Relaxed structures from a DFT study of these cases:
- an O vacancy near the interface of amorphous SiO2 on amorphous InGaZnO4
- an O vacancy with added 2 H near the interface of amorphous SiO2 on amorphous InGaZnO4

They can include metastable forms and reference structures, such as a clean host or a free molecule. Learned potentials proposed many of the starting structures, and made any amorphous part.

A periodic cell (Ga20In20O149Si35Zn20, charge -2), relaxed in r2SCAN:
244
Lattice="11 0 0 0 11 0 0 0 26.3236" pbc="T T T"
Si 9.315 10.089 0.112
O 7.625 10.01 0.153
O 9.78 0.563 0.419
O 6.729 1.92 0.382
O 1.516 7.514 0.523
Zn 8.841 2.153 0.634
O 4.622 3.746 0.58
Zn 0.454 5.791 0.612
Ga 6.281 0.188 0.74
O 2.119 2.547 0.732
O 2.155 10.512 0.813
In 5.377 5.833 0.974
O 9.562 6.029 1.042
O 6.671 7.476 1.14
O 9.978 9.035 1.18
Zn 2.972 3.9 2.003
In 8.639 7.557 2
Ga 0.848 8.702 1.976
In 1.879 1.028 2.224
O 9.027 3.228 2.207
O 1.036 4.744 2.225
O 6.034 10.793 2.489
O 4.251 5.406 2.7
Zn 4.583 9.383 2.717
Ga 10.656 3.622 2.915
O 2.607 8.452 2.872
O 0.708 10.289 3.131
O 5.993 2.863 3.179
O 10.869 7.489 3.166
O 0.45 2.044 3.402
O 3.484 10.915 3.358
O 3.134 2.536 3.451
Zn 7.853 2.518 3.549
O 8.141 8.562 3.747
Ga 5.538 4.53 3.8
Zn 3.595 6.992 3.755
O 7.006 5.645 3.933
Zn 0.751 5.91 3.917
Zn 7.367 10.297 3.902
In 5.014 1.217 4.003
O 5.077 8.209 4.228
Ga 2.196 9.852 4.198
O 8.543 0.819 4.251
O 10.309 4.561 4.543
In 10.619 0.574 4.688
Zn 6.765 7.418 4.866
In 9.896 8.144 4.939
O 2.352 6.149 4.977
Ga 2.533 2.216 5.178
O 6.095 10.889 5.297
O 1.763 0.557 5.424
O 4.746 4.594 5.469
In 8.34 5.006 5.485
O 7.281 3.141 5.615
O 2.668 8.98 5.737
O 10.79 9.767 5.788
O 4.249 1.913 5.94
O 8.458 7.047 6.003
Zn 4.96 9.294 5.959
O 10.085 1.851 6.322
O 1.842 3.542 6.317
Zn 10.832 3.657 6.321
Ga 3.131 4.968 6.301
O 0.125 6.94 6.286
In 7.886 1.194 6.382
Ga 1.86 7.505 6.534
Ga 5.621 3.478 6.737
O 6.095 7.898 6.925
O 8.287 10.288 7.135
In 2.005 10.459 7.272
O 9.427 4.752 7.357
O 2.971 6.353 7.479
Ga 4.517 0.953 7.639
Zn 10.105 9.747 7.642
O 4.232 10.139 7.602
O 6.14 1.796 7.676
O 6.596 4.881 7.662
Ga 7.545 8.709 7.721
Ga 10.086 6.529 7.789
O 3.996 3.884 7.92
O 1.544 8.565 8.223
O 2.786 1.236 8.291
Zn 10.368 1.622 8.302
Zn 5.626 6.562 8.337
O 8.478 2.133 8.509
Ga 2.377 3.018 8.463
O 9.215 8.073 8.482
O 0.339 10.974 8.464
Ga 7.976 3.983 8.594
O 0.548 3.164 8.802
O 0.347 5.987 9.069
In 2.286 6.885 9.442
O 6.886 9.219 9.416
Ga 6.837 1.444 9.536
O 4.345 7.59 9.498
In 4.803 9.567 9.709
O 5.099 0.667 9.789
Zn 4.822 4.067 9.82
O 6.622 3.314 9.938
Ga 10.769 4.409 9.946
O 8.926 4.815 9.993
Zn 0.975 9.597 9.974
O 3.119 3.03 10.273
O 6.352 6.223 10.417
O 3.548 5.518 10.628
In 8.519 9.161 10.673
O 2.862 10.065 10.728
O 10.287 10.226 10.744
In 3.174 1.082 10.87
O 7.827 0.827 11.018
O 1.413 7.963 11.125
Ga 7.939 5.84 11.219
Ga 4.815 6.734 11.316
O 9.911 2.655 11.357
O 0.613 4.8 11.539
Ga 10.463 0.883 11.553
O 9.067 7.231 11.628
Zn 2.497 4.224 11.652
O 1.236 1.395 11.843
In 7.834 2.868 11.777
O 4.774 8.5 12.024
O 5.739 2.569 12.354
In 0.224 6.795 12.365
O 7.564 9.362 12.566
O 7.562 4.757 12.651
In 2.717 8.95 12.691
Zn 7.89 0.263 13.018
O 3.63 1.096 12.986
Zn 10.869 3.595 12.984
O 4.603 5.809 13.131
O 9.952 0.114 13.253
Ga 5.806 9.214 13.449
O 5.974 0.124 13.53
Si 5.136 1.534 13.486
O 2.203 6.954 13.458
Zn 8.549 7.935 13.51
O 2.51 4.254 13.559
O 10.445 8.422 13.567
O 10.264 5.469 13.671
O 8.229 2.099 13.842
O 1.368 10.249 13.798
In 1.753 1.528 13.885
In 5.901 4.213 13.909
Si 3.143 5.708 13.94
Si 10.786 9.927 14.027
O 6.736 7.864 14.44
O 4.116 9.26 14.481
Si 9.508 2.568 14.741
O 5.14 2.463 14.789
Si 9.759 5.431 15.192
O 8.682 6.639 15.43
O 9.111 3.979 15.494
O 6.353 5.353 15.508
O 3.437 5.812 15.539
Si 7.034 6.765 15.616
O 10.254 9.998 15.569
O 2.03 1.951 15.826
O 9.844 1.544 15.967
Si 4.103 9.732 16.043
O 0.037 5.656 16.147
O 5.392 10.681 16.247
Si 9.505 0.061 16.524
O 2.767 10.524 16.487
O 7.904 10.871 16.53
O 4.416 3.834 17.012
Si 3.605 5.21 17.025
Si 2.473 1.032 17.054
O 6.696 7.404 17.066
O 4.289 8.511 17.076
Si 6.507 0.275 17.234
O 6.327 1.876 17.393
Si 0.586 5.519 17.639
O 2.113 4.987 17.653
O 3.787 1.503 17.89
Si 4.962 2.61 17.882
Si 5.302 7.545 17.877
O 4.463 6.176 18.015
O 10.02 10.81 18.033
O 1.323 1.016 18.193
O 0.544 7.015 18.274
O 10.609 4.557 18.507
O 6.399 10.625 18.724
Si 10.956 0.735 18.968
O 10.09 2.075 19.242
O 5.761 8.14 19.323
O 5.307 3.146 19.383
O 2.571 8.121 19.598
Si 1.125 7.396 19.717
Si 10.344 3.573 19.76
Si 5.843 9.67 19.892
O 4.304 9.989 20.321
O 0.282 0.028 20.376
O 3.101 4.051 20.443
O 0.13 8.408 20.492
O 1.3 6.042 20.569
O 0.646 3.516 20.706
Si 4.685 3.884 20.659
O 9.097 4.081 20.677
O 5.259 5.388 20.867
Si 3.305 8.844 20.858
Si 1.752 4.597 21.11
O 6.701 9.84 21.242
Si 0.578 9.748 21.302
O 4.033 7.681 21.733
O 2.145 9.595 21.699
O 4.949 3.021 21.999
Si 5.006 6.433 22.079
Si 8.803 3.983 22.269
O 6.465 6.995 22.426
O 7.514 3.056 22.533
O 1.901 4.756 22.7
O 10.783 9.884 22.676
O 8.883 8.082 22.829
Si 6.729 10.39 22.789
O 6.042 0.855 22.883
O 8.534 5.453 22.93
Si 6.081 2.455 23.003
O 10.128 3.443 23.014
O 8.308 10.643 23.105
Si 7.853 6.906 23.215
O 4.354 5.588 23.324
Si 9.413 9.513 23.413
O 6.083 9.362 23.823
Si 2.899 5.112 23.912
O 5.74 2.921 24.513
Si 10.549 3.472 24.59
O 2.348 6.42 24.703
O 0.73 2.391 24.804
O 2.944 3.756 24.804
O 7.598 6.931 24.82
O 9.706 9.446 24.987
O 2.988 0.984 25.1
O 2.814 9.136 25.081
O 10.892 4.966 25.165
Si 2.23 2.414 25.443
O 9.128 3.192 25.355
In 8.688 5.292 25.705
Si 2.727 7.629 25.729
In 6.183 8.479 25.66
Si 3.167 10.537 25.885
Si 5.926 3.234 26.099
O 4.277 7.32 26.21
O 6.841 4.583 26.301
O 4.778 10.359 26.306

A periodic cell (Ga20H2In20O149Si35Zn20, charge +4), relaxed in r2SCAN:
246
Lattice="11 0 0 0 11 0 0 0 26.3236" pbc="T T T"
O 6.89 4.553 0.02
Si 9.315 10.093 0.14
O 4.71 10.273 0.14
O 7.622 9.979 0.24
O 6.735 1.912 0.432
O 9.797 0.55 0.494
Zn 8.894 2.154 0.497
Zn 0.465 5.793 0.54
O 1.559 7.471 0.508
O 4.654 3.757 0.596
Ga 6.264 0.174 0.707
O 2.149 2.503 0.738
O 2.047 10.384 0.838
In 5.398 5.805 0.922
O 9.562 6.045 0.974
O 6.598 7.502 1.176
O 10.014 9.057 1.211
In 8.602 7.584 1.826
Ga 0.924 8.752 1.837
Zn 3.037 3.874 1.947
O 9.168 3.295 2.059
In 1.897 1.005 2.183
O 1.128 4.77 2.186
O 6.026 10.853 2.492
Zn 4.613 9.408 2.609
O 4.316 5.432 2.716
Ga 10.766 3.65 2.835
O 2.745 8.465 2.809
O 0.031 7.519 3.09
Zn 7.883 2.529 3.178
O 0.716 10.247 3.215
O 6.048 2.908 3.254
O 0.543 2.078 3.386
O 3.49 10.956 3.355
O 3.209 2.559 3.456
O 8.159 8.566 3.613
Zn 3.695 7.021 3.74
Zn 7.475 10.341 3.716
Ga 5.55 4.568 3.832
Zn 0.886 5.956 3.828
O 7.012 5.679 3.936
In 5.029 1.248 3.973
O 8.558 0.945 4.057
Ga 2.273 9.798 4.114
O 5.146 8.289 4.251
O 10.425 4.571 4.495
In 10.63 0.658 4.608
In 9.981 8.269 4.708
Zn 6.876 7.484 4.79
O 2.429 6.196 4.996
Ga 2.522 2.212 5.142
O 6.277 10.96 5.242
In 8.479 4.978 5.279
O 1.664 0.608 5.512
O 4.785 4.612 5.543
O 7.361 3.267 5.716
O 2.659 9.08 5.722
O 9.928 10.037 5.722
O 8.658 6.985 5.828
O 4.237 1.884 5.929
Zn 5.103 9.423 5.887
In 7.891 1.187 6.14
O 0.222 7.259 6.137
O 1.852 3.581 6.228
O 10.007 1.914 6.275
Zn 10.866 3.697 6.316
Ga 3.126 4.945 6.298
Ga 1.984 7.552 6.488
Ga 5.753 3.546 6.729
O 6.269 8.087 6.916
O 9.41 4.855 7.343
In 2.112 10.534 7.297
O 3.22 6.439 7.422
Ga 9.949 6.751 7.407
O 4.327 10.196 7.54
Ga 4.596 1.03 7.613
O 6.241 1.878 7.561
Zn 9.969 9.942 7.623
O 6.433 4.946 7.877
Zn 5.27 6.72 7.891
O 7.948 10.784 7.874
Ga 7.487 8.915 8.017
O 3.904 3.879 8.103
Zn 10.46 1.663 8.185
O 1.726 8.66 8.219
O 9.209 8.254 8.277
O 2.881 1.276 8.408
O 0.344 10.979 8.454
Ga 8.014 4.055 8.613
Ga 2.348 3.033 8.663
O 0.518 3.339 8.663
O 0.378 6.271 8.696
O 8.755 2.309 8.79
Ga 7.166 1.22 9.169
In 2.293 6.982 9.398
O 4.408 7.58 9.492
O 5.256 0.624 9.628
Zn 5.19 4.441 9.583
Ga 10.775 4.81 9.555
In 4.801 9.556 9.685
O 6.873 8.976 9.762
O 6.673 3.172 9.855
Zn 0.95 9.655 9.942
O 8.967 4.87 10.024
O 3.475 5.537 10.534
H 9.659 2.289 10.58
O 2.409 2.797 10.61
In 3.555 1.134 10.721
O 6.237 5.882 10.713
O 2.87 10.18 10.716
O 7.699 0.632 10.886
In 8.368 9.616 11.04
O 10.388 10.305 11.027
O 1.368 8.019 11.106
O 0.493 5.014 11.29
Ga 7.943 5.742 11.335
Ga 4.75 6.738 11.306
O 9.725 2.291 11.566
Zn 2.395 4.442 11.606
In 7.525 2.565 11.668
O 8.962 7.21 11.801
H 1.401 2.274 11.953
O 4.693 8.482 12.03
Ga 10.698 0.628 12.235
O 5.557 2.49 12.349
In 0.116 6.917 12.394
Zn 10.599 3.805 12.532
O 7.673 4.418 12.65
In 2.638 9.045 12.661
O 0.87 2.08 12.778
O 3.442 1.034 12.887
O 7.514 9.413 12.963
O 4.467 5.757 13.113
Si 4.937 1.425 13.438
O 2.117 6.995 13.469
Ga 5.67 9.064 13.534
O 1.098 10.266 13.515
O 5.803 0.088 13.603
O 2.342 4.34 13.573
Zn 8.438 7.821 13.636
O 9.712 0.041 13.685
O 10.308 5.293 13.697
In 5.813 4.212 13.761
O 10.341 8.334 13.851
Zn 7.732 0.089 13.989
Si 3.06 5.788 14.002
O 7.817 2.057 14.34
Si 10.728 9.838 14.285
In 2.48 2.385 14.357
O 6.504 7.554 14.362
O 3.995 9.204 14.492
O 4.641 2.479 14.649
Si 9.779 5.428 15.221
O 8.588 6.541 15.331
Si 8.739 2.506 15.52
O 6.4 5.058 15.476
O 3.42 5.753 15.568
Si 6.917 6.554 15.59
O 9.136 3.997 15.68
O 10.434 10.016 15.876
O 1.749 1.953 16.125
Si 4.017 9.66 16.077
O 0.014 5.728 16.168
O 5.364 10.557 16.229
O 9.626 1.521 16.361
O 2.711 10.524 16.447
O 7.864 10.731 16.457
Si 9.466 10.919 16.8
O 4.315 3.739 17.011
O 6.593 7.23 17.003
Si 3.544 5.149 17.09
O 4.222 8.427 17.078
Si 6.446 0.169 17.241
Si 2.362 0.931 17.221
O 6.263 1.798 17.263
O 2.039 4.948 17.645
Si 0.532 5.538 17.695
O 3.746 1.408 17.937
Si 4.909 2.538 17.908
Si 5.25 7.472 17.898
O 4.42 6.099 18.055
O 1.236 0.73 18.342
O 0.521 7.021 18.324
O 9.821 10.723 18.331
O 10.532 4.538 18.475
O 6.418 10.594 18.731
Si 10.865 0.665 19.188
O 10.068 2.067 19.276
O 5.799 8.109 19.276
O 5.339 3.087 19.36
O 2.581 8.109 19.612
Si 10.33 3.579 19.776
Si 1.135 7.392 19.769
Si 5.865 9.618 19.916
O 4.331 9.948 20.304
O 3.138 4.013 20.401
O 0.184 0.042 20.618
O 0.677 3.499 20.642
O 1.333 6.012 20.572
O 0.161 8.409 20.556
Si 4.717 3.844 20.654
O 9.108 4.126 20.698
O 5.293 5.348 20.85
Si 3.326 8.82 20.876
Si 1.789 4.557 21.086
O 6.729 9.789 21.252
Si 0.609 9.711 21.429
O 4.065 7.644 21.724
O 2.196 9.593 21.732
O 4.983 2.985 21.991
Si 5.026 6.387 22.068
Si 8.828 3.97 22.289
O 6.481 6.956 22.432
O 7.551 3.03 22.537
O 1.939 4.664 22.682
O 10.876 9.755 22.842
Si 6.775 10.371 22.79
O 6.091 0.831 22.889
O 8.899 8.027 22.872
Si 6.119 2.429 22.997
O 10.193 3.434 22.968
O 8.54 5.4 23.06
O 8.361 10.597 23.093
Si 7.848 6.876 23.244
O 4.379 5.536 23.316
Si 9.435 9.453 23.454
Si 2.933 5.028 23.888
O 6.1 9.381 23.855
O 5.776 2.894 24.523
Si 10.584 3.431 24.542
O 2.362 6.317 24.71
O 0.733 2.331 24.823
O 2.978 3.674 24.801
O 7.562 6.918 24.855
O 9.649 9.401 25.046
O 2.825 9.069 25.078
O 2.974 0.895 25.172
O 9.119 3.165 25.246
O 10.912 4.908 25.172
Si 2.239 2.354 25.434
In 8.715 5.254 25.613
In 6.176 8.443 25.631
Si 2.752 7.548 25.687
Si 3.119 10.442 25.917
Si 5.955 3.224 26.093
O 4.306 7.264 26.172
